Sn2SSe (Pmn21), (100) surface, 6.2 Å film
functional: DFT (PBEsol)
electron affinity χ: 4.38 eV

hexagonal Fe2P, neutral P vacancy (site 2 of 2), 27-atom simulation cell
functional: DFT (PBEsol)
mean outward displacement of first-shell atoms from the defect site: -0.145 angstrom
greatest distance moved by any host atom: 0.322 angstrom

Ge1 S4 Sn1 (I41/a), Sb-on-Ge substitution, 1-in-10 replacement
functional: revPBE+D3(BJ)
computed largest gap near E_F: 0.521 eV
computed highest occupied to lowest unoccupied eigenvalue gap: 0.023 eV

LaH3 (Fm-3m)
functional: r2SCAN meta-GGA
volume per atom: 10.8 Å³/atom

Al1 As1 Ga1 N1 (R3m), neutral Al-on-Ga antisite, 28-atom simulation cell
functional: DFT (PBE)
mean outward displacement of first-shell atoms from the defect site: -0.030 angstrom
greatest distance moved by any host atom: 0.045 angstrom

Cd2 In2 Mg1 O8 Si1 (Cm)
functional: SevenNet-0 (machine-learned potential)
bulk modulus B_0: 125 GPa

GeO2, (001) film, about 7 Å thick, with Nb for the outermost Ge
functional: DFT (PBEsol)
work function: 2.93 eV

O5 Ta2 (C2/m), N-on-O substitution (site 2 of 3), 1-in-20 replacement
functional: DFT (PBEsol)
net magnetic moment of the simulation cell (spin only): 1 μ_B
largest atomic spin magnetic moment: 0.552 μ_B

Ba2 I2 O1 (Ibam), P-on-O substitution, 1-in-10 replacement
functional: SevenNet-0 (machine-learned potential)
substitutional energy: 5.02 eV

Ge1 Si2 (P3m1), neutral Si vacancy (site 1 of 8), 48-atom simulation cell
functional: DFT (PBEsol)
mean outward displacement of first-shell atoms from the defect site: -0.324 angstrom
greatest distance moved by any host atom: 0.400 angstrom

Fe2Co (Cmme), (110) surface, 3.5 Å film
functional: MEAM (force field)
surface energy γ: 2.36 J/m²

Cr1 N2 Ti1 (P4/mmm), Mn-on-Cr substitution, 1-in-8 replacement
functional: r2SCAN meta-GGA
density of states within about 0.4 eV of the Fermi energy: 0.303 states/eV per atom
spin polarization near E_F: -18.22 %
net magnetic moment of the simulation cell (spin only): 22.16 μ_B
largest atomic spin magnetic moment: 3.923 μ_B